Within r²SCAN+D3(BJ), NbSeS4 (C2/c) is found to have an average distance from Se to its 2 nearest neighbors of 2.161 angstrom and an average distance from Nb to its 2 nearest neighbors of 2.340 angstrom.

ordered SiS0.5TeSe0.5 (Cm) was studied in r²SCAN+D3(BJ), where its average distance from Se to its 2 nearest neighbors equals 2.295 angstrom and its average distance from Te to its 2 nearest neighbors equals 2.502 angstrom.

P8SeS3 (Cm) was studied in r²SCAN+D3(BJ), where its average distance from Se to its 2 nearest neighbors equals 2.313 angstrom and its average distance from S to its 2 nearest neighbors equals 2.172 angstrom.

Within DFT-HSE06, Cs4Cu4TeSe3 (Cm) is found to have an average distance from Se to its 2 nearest neighbors of 2.282 angstrom and an average distance from Te to its 2 nearest neighbors of 2.452 angstrom.